DFT results

compound & symmetry & system & method & remark & result \\
\hline
Mg$_5$Sb & Cmmm & (100) face, 8.9 Å thick layer & MACE-MPA-0 (machine-learned potential) & - & surface formation energy 0.5 J/m² \\
Sc$_8$Ni$_6$InSn & P2/m & - & vdW-DF2 & doubtful: it includes the strain energy of another functional's geometry & enthalpy of mixing ΔH$_{mix}$ from the R$\bar{3}$m end members Sc$_4$Ni$_3$In and Sc$_4$Ni$_3$Sn -1.509 meV/atom \\
SrNi$_2$Si & Pmmn & (100) face, 4.0 Å thick layer & SG4 & doubtful: it includes the strain energy of another functional's geometry & surface formation energy 1.4 J/m² \\
U$_4$ReOsAl$_6$ & P$\bar{3}$m1 & - & rVV10 & - & near-Fermi-level density of states (DOS, window half-width ≈ 0.4 eV) 1.579 states/eV per atom; spin polarisation in the vicinity of the Fermi level 52.24 %; maximum spin magnetic moment on a single atom 2.052 μB \\
Ir$_3$Co & Imm2 & - & HSE & - & near-Fermi-level density of states (DOS, window half-width ≈ 0.2 eV) 0.425 states/eV per atom; spin polarisation in the vicinity of the Fermi level -2.98 %; maximum spin magnetic moment on a single atom 2.409 μB \\
LaNiCu$_2$ & R3m & (11$\bar{2}$0) face, 6.2 Å thick layer & vdW-DF3-opt1 & - & workfunction 3.6 eV \\
Ca$_2$IrRh$_3$ & R$\bar{3}$m & neutral Rh-on-Ir antisite, 24 atoms per supercell & revTPSS & - & near-Fermi-level density of states (DOS, window half-width ≈ 0.4 eV) 1.002 states/eV per atom \\
Mg6MnO8 & Fm-3m & neutral O vacancy (5-fold site), 30-atom cell & GGA-PBEsol & - & net magnetic moment of the simulation cell (spin only) 6 μB; maximum spin magnetic moment on a single atom 2.828 μB \\